DFT results

a regular Si-O bond near the interface of SiO₂ on GaN(11̄00) (1.3 Å into the amorphous SiO2 from interface 1, total charge 0, reaction: among the atoms of Si-O + a free H atom, a step that forms O-H) was studied in r2SCAN+rVV10 (remark: one path at one site in one model; a more direct path may be much lower; not checked against measurements), where its saddle-point energy relative to the neutral site and a free H atom equals 0.82 eV.